With r²SCAN with semicore states, we obtain for an O atom (bonded to 3 In and 1 Zn at 1.99 to 2.22 Å) in non-crystalline In-Zn oxide of metal composition In:Zn = 2:1 (melt-quench model no. 3, without defects) (remark: such values missed their lab check; a learned potential made the glass) a ¹⁷O quadrupolar coupling constant C_Q of 2.14 MHz. With r²SCAN with semicore states, we obtain for an O atom (bonded to 2 Ga and 1 Zn at 1.87 to 1.99 Å) in amorphous Ga-Zn oxide (Ga:Zn = 1:1) (defect-free, quenched sample 6) (remark: such values missed their lab check; a learned potential made the glass) a ¹⁷O quadrupolar coupling constant C_Q of 5.93 MHz. With LAK on r²SCAN geometries, we obtain for an O atom (bonded to 1 Ga and 3 Zn; 2.57 Å from the defect) at an O vacancy with one H 2.5 Å away (charge -1; as H on metal; the missing O was bonded to 1 Ga and 3 Zn; the metals nearest to the vacant site are Ga at 1.6 Å, Zn at 1.6 Å, Zn at 1.7 Å, Zn at 2.5 Å and Ga at 3.2 Å) in non-crystalline Ga-Zn oxide of metal composition Ga:Zn = 1:5 (remark: such values missed their lab check; a learned potential made the glass; metals trap two of the electrons, and in HSE06 such forms are almost never as stable as charge +1) a ¹⁷O quadrupolar coupling constant C_Q of 4.23 MHz. Calculations on an O atom (bonded to 3 In; 3.10 Å from the defect) at an O vacancy holding one H (charge -1; as H on metal; the missing O was bonded to 2 In and 2 Ga; nearest metals Ga at 1.7 Å, Ga at 1.9 Å, In at 2.9 Å, In at 3.4 Å and In at 3.4 Å) in amorphous multicomponent oxide with In, Ga and Zn cations in a mole ratio of 3:2:1 with r2SCAN meta-GGA (remark: such values missed their lab check; a learned potential made the glass; it may ionize in a larger cell; metals trap two of the electrons, and in HSE06 such forms are almost never as stable as charge +1; includes a lasting rearrangement of the glass) yield a ¹⁷O quadrupolar coupling constant C_Q of 4.72 MHz and an asymmetry ηQ of the quadrupole coupling tensor of 0.49. With LAK on r²SCAN geometries, we obtain for an O atom (bonded to 2 Ga and 1 Zn; 3.09 Å from the defect) at an O vacancy (charge 0; the missing O was bonded to 2 Ga and 1 Zn; nearest metals Ga at 1.5 Å, Ga at 1.6 Å, Zn at 1.9 Å, Ga at 3.5 Å and Zn at 3.5 Å) in amorphous multicomponent oxide with In, Ga and Zn cations in a mole ratio of 1:3:2 (remark: such values missed their lab check; a learned potential made the glass) a ¹⁷O quadrupolar coupling constant C_Q of 4.57 MHz. With LAK on r²SCAN geometries, we obtain for an O atom (bonded to 3 Ga; 3.12 Å from the defect) at an O vacancy (charge 0; the missing O was bonded to 3 Ga; nearest metals Ga at 1.5 Å, Ga at 1.6 Å, Ga at 2.1 Å, Ga at 3.2 Å and Ga at 3.4 Å) in amorphous Ga2O3 (remark: such values missed their lab check; a learned potential made the glass) a ¹⁷O quadrupolar coupling constant C_Q of 4.81 MHz. With LAK on r²SCAN geometries, we obtain for an O atom (neighbours Zn at 1.89 Å (which has 4 O), Zn at 1.93 Å (4 O), Zn at 1.98 Å (4 O), Zn at 2.07 Å (4 O); 3.54 Å from the defect) at an O vacancy holding two H (charge 0; as two H on metals; the missing O was bonded to 1 Ga and 3 Zn; nearest metals Ga at 1.8 Å, Zn at 2.1 Å, Zn at 2.2 Å, Zn at 3.1 Å and Zn at 3.2 Å) in non-crystalline Ga-Zn oxide of metal composition Ga:Zn = 1:2 (remark: such values missed their lab check; a learned potential made the glass; includes a lasting rearrangement of the glass) a ¹⁷O quadrupolar coupling constant C_Q of 1.86 MHz and an asymmetry ηQ of the quadrupole coupling tensor of 0.72. Calculations on an O atom (bonded to 1 In and 2 Ga; 3.74 Å from the defect) at an O vacancy holding two H (charge 0; as two H on metals; the missing O was bonded to 3 Ga; nearest metals Ga at 1.9 Å, Ga at 2.0 Å, Ga at 2.1 Å, Ga at 3.7 Å and Ga at 3.9 Å) in non-crystalline In-Ga oxide of metal composition In:Ga = 1:5 with LAK on r²SCAN geometries (remark: such values missed their lab check; a learned potential made the glass) yield a ¹⁷O quadrupolar coupling constant C_Q of 5.66 MHz. With LAK on r²SCAN geometries, we obtain for an O atom (bonded to 1 In and 2 Ga; 2.94 Å from the defect) at an O vacancy holding one H (charge -1; as H on metal; the missing O was bonded to 1 In and 2 Ga; nearest metals Ga at 1.5 Å, In at 1.6 Å, Ga at 2.3 Å, Ga at 3.3 Å and In at 3.4 Å) in non-crystalline In-Ga oxide of metal composition In:Ga = 1:2 (remark: such values missed their lab check; a learned potential made the glass; metals trap two of the electrons, and in HSE06 such forms are almost never as stable as charge +1) a ¹⁷O quadrupolar coupling constant C_Q of 5.26 MHz. Calculations on an O atom (bonded to 2 In and 1 Ga; 2.43 Å from the defect) at an O vacancy with one H 2.4 Å away (charge -1; as H on metal; the missing O was bonded to 1 In and 2 Ga; the metals nearest to the vacant site are Ga at 1.3 Å, In at 1.9 Å, Ga at 2.2 Å, Ga at 3.6 Å and In at 3.6 Å) in non-crystalline In-Ga oxide of metal composition In:Ga = 1:1 with HSE06 on r²SCAN geometries (remark: such values missed their lab check; a learned potential made the glass; metals trap two of the electrons, and in HSE06 such forms are almost never as stable as charge +1) yield a ¹⁷O quadrupolar coupling constant C_Q of 6.22 MHz. Calculations on an O atom (bonded to 3 In and 1 Zn; 3.14 Å from the defect) at an O vacancy (charge +2; the missing O was bonded to 4 In; nearest metals In at 2.2 Å, In at 2.4 Å, In at 2.6 Å, Ga at 2.7 Å and In at 2.8 Å) in amorphous multicomponent oxide with In, Ga and Zn cations in a mole ratio of 2:3:1 with r2SCAN meta-GGA (remark: such values missed their lab check; a learned potential made the glass) yield a ¹⁷O quadrupolar coupling constant C_Q of -1.80 MHz and an asymmetry ηQ of the quadrupole coupling tensor of 0.59. Calculations on an O atom (neighbours Ga at 1.83 Å (which has 4 O), Ga at 1.96 Å (4 O), Zn at 1.98 Å (4 O); 2.56 Å from the defect) at an O vacancy holding one H (charge +1; as H on metal; the missing O was bonded to 2 Ga and 1 Zn; nearest metals Zn at 1.6 Å, Ga at 1.7 Å, Ga at 3.1 Å, Ga at 3.1 Å and Ga at 3.3 Å) in amorphous multicomponent oxide with In, Ga and Zn cations in a mole ratio of 1:4:1 with HSE06 on r²SCAN geometries (remark: such values missed their lab check; a learned potential made the glass) yield a ¹⁷O quadrupolar coupling constant C_Q of 5.40 MHz and an asymmetry ηQ of the quadrupole coupling tensor of 0.23. With HSE06 on r²SCAN geometries, we obtain for an O atom (bonded to 2 In and 2 Zn; 2.99 Å from the defect) at an O vacancy (charge 0; the missing O was bonded to 4 In; nearest metals In at 1.8 Å, In at 1.9 Å, In at 1.9 Å, In at 3.6 Å and In at 3.7 Å) in amorphous multicomponent oxide with In, Ga and Zn cations in a mole ratio of 5:1:3 (remark: such values missed their lab check; a learned potential made the glass) a ¹⁷O quadrupolar coupling constant C_Q of 2.46 MHz. Calculations on an O atom (bonded to 1 In, 1 Ga and 1 Zn at 1.81 to 2.17 Å) in amorphous multicomponent oxide with In, Ga and Zn cations in a mole ratio of 1:1:4 (melt-quench model no. 5, without defects) with LAK on r²SCAN geometries (remark: such values missed their lab check; a learned potential made the glass) yield a ¹⁷O quadrupolar coupling constant C_Q of 4.37 MHz. Calculations on an O atom (bonded to 3 In; 1.49 Å from the defect) at interstitial H (charge -1; as a hydroxyl; nearest metals In at 2.6 Å, In at 2.7 Å, Ga at 2.7 Å, In at 2.8 Å and In at 3.0 Å) in amorphous multicomponent oxide with In, Ga and Zn cations in a mole ratio of 2:1:2 with LAK on r²SCAN geometries (remark: such values missed their lab check; a learned potential made the glass; it may ionize in a larger cell; metals trap two of the electrons, and in HSE06 such forms are almost never as stable as charge +1; includes a lasting rearrangement of the glass; the sign means little, as η is near 1) yield a ¹⁷O quadrupolar coupling constant C_Q of -2.73 MHz. Calculations on an O atom (bonded to 3 Ga; 2.72 Å from the defect) at an O vacancy holding two H (charge 0; as two H on metals; the missing O was bonded to 3 Ga; nearest metals Ga at 1.7 Å, Ga at 1.9 Å, Ga at 2.1 Å, Zn at 2.9 Å and Ga at 3.0 Å) in non-crystalline Ga-Zn oxide of metal composition Ga:Zn = 5:1 with LAK on r²SCAN geometries (remark: such values missed their lab check; a learned potential made the glass) yield a ¹⁷O quadrupolar coupling constant C_Q of 3.83 MHz. Calculations on an O atom (bonded to 3 In and 1 Ga; 3.78 Å from the defect) at an O vacancy holding one H (charge +1; as H on metal; the missing O was bonded to 2 In and 1 Ga; nearest metals Ga at 1.9 Å, In at 2.3 Å, In at 2.6 Å, In at 3.2 Å and In at 3.4 Å) in non-crystalline In-Ga oxide of metal composition In:Ga = 2:1 with LAK on r²SCAN geometries (remark: such values missed their lab check; a learned potential made the glass) yield a ¹⁷O quadrupolar coupling constant C_Q of -3.38 MHz. Calculations on an O atom (bonded to 1 In, 1 Ga and 2 Zn; to 1 In, 1 Ga and 1 Zn without the defect; 3.97 Å from the defect) at interstitial H (charge +1; as a hydroxyl; nearest metals Ga at 2.5 Å, Ga at 2.5 Å, Zn at 2.9 Å, In at 3.0 Å and In at 4.0 Å) in amorphous multicomponent oxide with In, Ga and Zn cations in a mole ratio of 1:2:1 with r2SCAN meta-GGA (remark: such values missed their lab check; a learned potential made the glass; includes a lasting rearrangement of the glass) yield a ¹⁷O quadrupolar coupling constant C_Q of -2.64 MHz and an asymmetry ηQ of the quadrupole coupling tensor of 0.72. With LAK on r²SCAN geometries, we obtain for an O atom (bonded to 3 In and 1 Ga at 1.93 to 2.24 Å) in amorphous multicomponent oxide with In, Ga and Zn cations in a mole ratio of 4:1:1 (melt-quench model no. 5, without defects) (remark: such values missed their lab check; a learned potential made the glass; the sign means little, as η is near 1) a ¹⁷O quadrupolar coupling constant C_Q of 1.77 MHz. With LAK on r²SCAN geometries, we obtain for an O atom (bonded to 2 In and 2 Ga at 1.88 to 2.29 Å) in non-crystalline In-Ga oxide of metal composition In:Ga = 3:1 (melt-quench model no. 6, without defects) (remark: such values missed their lab check; a learned potential made the glass; the sign means little, as η is near 1) a ¹⁷O quadrupolar coupling constant C_Q of -2.62 MHz. With r²SCAN with semicore states, we obtain for an O atom (bonded to 4 In at 2.10 to 2.55 Å) in non-crystalline In-Zn oxide of metal composition In:Zn = 5:1 (melt-quench model no. 3, without defects) (remark: such values missed their lab check; a learned potential made the glass) a ¹⁷O quadrupolar coupling constant C_Q of 2.94 MHz. Calculations on an O atom (bonded to 1 In, 1 Ga and 2 Zn; 2.92 Å from the defect) at an O vacancy holding one H (charge -1; as H on metal; the missing O was bonded to 1 Ga and 3 Zn; nearest metals Ga at 1.8 Å, Zn at 2.0 Å, Zn at 2.0 Å, Zn at 2.6 Å and In at 3.3 Å) in amorphous multicomponent oxide with In, Ga and Zn cations in a mole ratio of 1:3:6 with r2SCAN meta-GGA (remark: such values missed their lab check; a learned potential made the glass; it may ionize in a larger cell; metals trap two of the electrons, and in HSE06 such forms are almost never as stable as charge +1; the sign means little, as η is near 1) yield a ¹⁷O quadrupolar coupling constant C_Q of 3.20 MHz and an asymmetry ηQ of the quadrupole coupling tensor of 0.94. With HSE06 on r²SCAN geometries, we obtain for an O atom (bonded to 2 Ga and 1 Zn; 3.08 Å from the defect) at interstitial H (charge -1; as a hydroxyl; nearest metals Zn at 2.3 Å, Ga at 2.4 Å, Ga at 2.5 Å, Zn at 2.6 Å and Ga at 3.3 Å) in non-crystalline Ga-Zn oxide of metal composition Ga:Zn = 2:1 (remark: such values missed their lab check; a learned potential made the glass; it may ionize in a larger cell; metals trap two of the electrons) a ¹⁷O quadrupolar coupling constant C_Q of 6.22 MHz. With LAK on r²SCAN geometries, we obtain for an O atom (bonded to 1 In and 2 Zn; 3.77 Å from the defect) at interstitial H (charge +1; as a hydroxyl; nearest metals Zn at 2.4 Å, Zn at 2.5 Å, Zn at 2.5 Å, Zn at 2.6 Å and In at 2.7 Å) in non-crystalline In-Zn oxide of metal composition In:Zn = 1:5 (remark: such values missed their lab check; a learned potential made the glass; the sign means little, as η is near 1) a ¹⁷O quadrupolar coupling constant C_Q of -3.25 MHz. Calculations on an O atom (bonded to 3 In and 1 Zn; 3.76 Å from the defect) (the higher in coupling of 2 such) at interstitial H (charge -1; as a hydroxyl; nearest metals Zn at 2.3 Å, Zn at 2.4 Å, Ga at 2.7 Å, Zn at 2.9 Å and Ga at 3.0 Å) in amorphous multicomponent oxide with In, Ga and Zn cations in a mole ratio of 2:1:3 with HSE06 on r²SCAN geometries (remark: such values missed their lab check; a learned potential made the glass; it may ionize in a larger cell; metals trap two of the electrons, and in HSE06 such forms are almost never as stable as charge +1) yield a ¹⁷O quadrupolar coupling constant C_Q of 2.53 MHz.